First-principles data

compound, space group, case, theory, remark, result
Ge5SiN8, I-4, "neutral Ge vacancy (site 1 of 2), 28-atom cell", DFT (LDA), -, net spin moment of the cell 4 μB; largest spin moment on one atom 0.743 μB
ordered Ge₀.₅Si₂.₅N₄, "Pm, #6", "Al_{Si} (site 4 of 5), site fraction 1/10", PBE+D3, "doubtful: the moment doesn't fit the electron count, so bands are partly filled on this k-mesh", net spin moment of the cell 0.662 μB; largest spin moment on one atom 0.063 μB
Hg₆SSe₂Te₃, "P3m1, #156", "neutral V_{Se} (site 2 of 2), 36-atom supercell", DFT-PBEsol, doubtful, net spin moment of the cell 0.179 μB; largest spin moment on one atom 0.029 μB
M'-O₄TaY, -, "neutral Liᵢ, 24-atom supercell", DFT-PBEsol, "doubtful: the moment doesn't fit the electron count, so bands are partly filled on this k-mesh", net spin moment of the cell 0.647 μB; largest spin moment on one atom 0.183 μB
CdMgO₆Zn₄, "P3m1, #156", "N_{O} (site 6 of 6), with 5.56% nitrogen", DFT-PBEsol, "doubtful: the moment doesn't fit the electron count, so bands are partly filled on this k-mesh", net spin moment of the cell 0.845 μB; largest spin moment on one atom 0.278 μB
Cl₈Li₆Zn, "Fm3̄m, #225", "neutral Fᵢ, 30-atom supercell", PBE+D4, -, net spin moment of the cell 1 μB; largest spin moment on one atom 0.511 μB
Bi₂GdIO₄, "P4/mmm, #123", "Cd_{Gd}, site fraction 1/4", DFT-PBEsol, doubtful, net spin moment of the cell 20.14 μB; largest spin moment on one atom 6.765 μB
TiSi2C3, P63mc, "N substituting for C (next to 1 Si and 3 Ti), 5.56% N", DFT-PBE, "doubtful: the moment doesn't fit the electron count, so bands are partly filled on this k-mesh", net spin moment of the cell 0.758 μB; largest spin moment on one atom 0.149 μB
GaInO₄Zn, "R3m, #160", "N_{O} (next to 1 Ga and 3 In), site fraction 1/16", DFT (LDA), -, net spin moment of the cell 1 μB; largest spin moment on one atom 0.550 μB
vacancy-ordered double perovskite Cl₆Cs₂Mo, "Fm3̄m, #225", "neutral Clᵢ, 36-atom supercell", DFT-PBE, -, net spin moment of the cell 7 μB; largest spin moment on one atom 1.389 μB
ordered Sn₀.₂Si₀.₈, "R3m, #160", "Co_{Si} (site 8 of 8), site fraction 1/32", DFT-r2SCAN, "doubtful: the moment doesn't fit the electron count, so bands are partly filled on this k-mesh", net spin moment of the cell 0.509 μB; largest spin moment on one atom 0.580 μB
FeO₆Pb₂Ta, "Fm3̄m, #225", "neutral Fe_{Ta}, 40-atom supercell", AM05, "not the ground state; doubtful: the moment doesn't fit the electron count, so bands are partly filled on this k-mesh", net spin moment of the cell 22.33 μB; largest spin moment on one atom 3.984 μB
rock-salt SrO, Fm-3m, "Ag substituting for Sr, 12.5% Ag", DFT (LDA), doubtful, net spin moment of the cell 0.002 μB; largest spin moment on one atom 0.000 μB
ordered Mg₀.₅Zn₀.₅SiO₃, "R3, #146", "neutral V_{Mg}, 40-atom supercell", DFT-PBEsol, -, net spin moment of the cell 2 μB; largest spin moment on one atom 0.146 μB
MoSi2-type Al₂Os, -, "Cd_{Al}, (001)-oriented, in-plane biaxial strain of -1.6%, 1 of 32 sites doped", DFT-PBEsol, doubtful, net spin moment of the cell 0.406 μB; largest spin moment on one atom 0.010 μB
HfSiO4, Cmmm, "neutral Si vacancy, 24-atom cell", DFT-PBEsol, -, net spin moment of the cell 3.945 μB; largest spin moment on one atom 0.454 μB
ordered K₀.₅Na₀.₅MgF₃, "P4/mmm, #123", "O_{F} (2-fold site), with 16.7% oxygen", DFT (LDA), -, net spin moment of the cell 1 μB; largest spin moment on one atom 0.716 μB
H₃Li₂Rb, "P3̄m1, #164", "Mg_{Li}, with 12.5% magnesium", DFT-PBEsol, doubtful, net spin moment of the cell 0.210 μB; largest spin moment on one atom 0.011 μB
ordered MgGa₀.₅Al₁.₅O₄, "C2/m, #12", "Na_{Mg}, site fraction 1/4", DFT-PBE, -, net spin moment of the cell 0.997 μB; largest spin moment on one atom 0.187 μB
GeN₄Si₂, "P2₁/m, #11", "neutral V_{N} (site 2 of 4), 28-atom supercell", DFT-HSE06, doubtful, net spin moment of the cell 0.000 μB; largest spin moment on one atom 0.000 μB
α-cristobalite O₂Si, "P4₁2₁2, #92", "Ga_{Si}, site fraction 1/8", DFT (LDA), doubtful, net spin moment of the cell 0.998 μB
ordered Ge₁.₅Si₁.₅N₄, "R3, #146", "neutral V_{N} (next to 3 Ge), 28-atom supercell", WC, -, net spin moment of the cell 0.916 μB; largest spin moment on one atom 0.154 μB
C₅PbSi₄, "I4̄, #82", "neutral V_{Si}, 30-atom supercell", DFT-PBE, -, net spin moment of the cell 2 μB; largest spin moment on one atom 0.219 μB
O₄SiZn₂ phase II, -, "Ga_{Si}, site fraction 1/4", DFT (LDA), -, net spin moment of the cell 1 μB; largest spin moment on one atom 0.131 μB
In5AlN6, P3m1, "Si substituting for N (site 1 of 6), 1 in 18", vdW-DF2, "doubtful: the moment doesn't fit the electron count, so bands are partly filled on this k-mesh", net spin moment of the cell 0.626 μB; largest spin moment on one atom 0.265 μB
F₄MnNi, "Cmmm, #65", "neutral V_{F} (next to 1 Mn and 2 Ni), 24-atom supercell", DFT-PBEsol, not the ground state, net spin moment of the cell 27 μB; largest spin moment on one atom 4.566 μB
pyrite-type Se₂Zn, -, "Br_{Se}, site fraction 1/16", DFT-PBEsol, -, net spin moment of the cell 0.998 μB; largest spin moment on one atom 0.366 μB
HfNiO₃, "R3̄, #148", "neutral V_{Ni}, 40-atom supercell", DFT-r2SCAN, -, net spin moment of the cell 12 μB; largest spin moment on one atom 1.660 μB
β-Ge3N4, P63/m, "neutral N interstitial, 42-atom cell", DFT-r2SCAN, -, net spin moment of the cell 1 μB; largest spin moment on one atom 0.444 μB
Al2NP, P3m1, "Ge substituting for P, 1 in 9", DFT (LDA), "doubtful: the moment doesn't fit the electron count, so bands are partly filled on this k-mesh", net spin moment of the cell 0.653 μB; largest spin moment on one atom 0.063 μB
Cr₂MnS₄, "Fd3̄m, #227", "neutral V_{Cr}, 28-atom supercell", SCAN, -, net spin moment of the cell 4 μB; largest spin moment on one atom 4.015 μB
demicheleite-(Br) (BiSBr), Pnma, "Pb substituting for Bi, 12.5% Pb", PBE+D3(BJ), doubtful, net spin moment of the cell 0.112 μB; largest spin moment on one atom 0.021 μB